First-principles data

crystal; space group; case; observed; theory; remark; result
Fe(111) surface; Fm-3m, #225; film thickness 11.8 Å; -; PBEsol+DMFT; -; "largest long-lived d-shell local moment in the paramagnetic state 1.120 μ_B; maximum short-time (τ = 0) d-shell moment 2.137 μ_B; quasiparticle mass enhancement 2.162"
Nb2PdS4; P-1; -; -; HSE06 hybrid DFT; -; electronic DOS in a window of about ±0.4 eV centered on the Fermi energy 0.356 states/eV per atom
USeTe; Pnma, #62; -; -; r2SCAN meta-GGA; -; "electronic DOS in a window of about ±0.4 eV centered on the Fermi energy 0.730 states/eV per atom; spin polarisation of the electronic states near the Fermi level 86.68 %; maximum local spin moment 2.050 μ_B"
Ca4BiTe2I; I4/mmm; -; -; DFT (PBEsol); without LO-TO splitting; highest-frequency Γ mode without LO–TO splitting 176 1/cm
V2MoMn; Pmma; -; -; HSE12; -; calculated electronic band gap 0.00 eV
CaSiO3; Cmcm; -; CaSiO3 (wollastonite, P-1): longitudinal speed of sound = 7.48 km/s, transverse speed of sound = 4.26 km/s, Debye temperature = 594 K (from elastic constants); rigid-ion Morse (force field); -; "Voigt–Reuss–Hill shear modulus 114.0 GPa; E_Hill 289.8 GPa; VRH Poisson's ratio 0.271; polycrystalline longitudinal elastic wave velocity v_l 9.633 km/s; shear sound speed (polycrystalline) 5.402 km/s; θ_D^el 834.4 K"
TaCs2I6; Fm-3m, #225; -; -; PET-OMat-S (machine-learned potential); -; "Voigt–Reuss–Hill shear modulus 2.20 GPa; E_Hill 5.97 GPa; elastic constant C11 8.16 GPa; elastic constant C12 6.54 GPa; elastic constant C44 4.16 GPa; VRH Poisson's ratio 0.359"
Ti2ZrCaO7; C2, #5; neutral O interstitial (O(i)), supercell size: 33 atoms, reference: pure elements; -; r²SCAN+D3(BJ); -; defect formation enthalpy ΔH_f 0.58 eV
Ru2V3; P4/mmm, #123; -; -; DFT (PBEsol); -; bulk modulus 262 GPa
GaMnGe; P4/nmm, #129; Pb on the Ga site (Pb(Ga)), 1 of 8 replaced; -; r2SCAN meta-GGA; -; "a 4.099 Å; lattice parameter c 5.951 Å; average distance from the dopant site to its 9 nearest neighbors 2.893 Å; relative change in mean atomic volume 4.106 %"
Sn4Au2PdCo(010) surface; C2/m, #12; film thickness 10.3 Å; -; DFT (PBEsol); -; electron work function 4.58 eV
Al7Cu2Hf3; C2/m, #12; Pd on the Cu site (Pd(Cu)), 1 of 6 replaced; -; r2SCAN meta-GGA; -; electronic DOS in a window of about ±0.4 eV centered on the Fermi energy 0.305 states/eV per atom
AlNiRh2; P4/mmm, #123; neutral Ni-on-Al antisite (Ni(Al)), supercell size: 32 atoms, reference: pure elements; -; r²SCAN+rVV10; -; defect formation enthalpy ΔH_f 2.56 eV
GaPd4La; Cmmm, #65; In on the Ga site (In(Ga)), 1 of 6 replaced; -; DFT (PBEsol); -; energy of substitution 0.60 eV
Lu2Y6O; Fm-3m, #225; -; -; MS1; -; formation energy from the elements -0.61 eV atom⁻¹
Ga3NP2; Imm2, #44; -; -; PET-OMAD-S (machine-learned potential); -; cell volume per atom 16.7 Å3/atom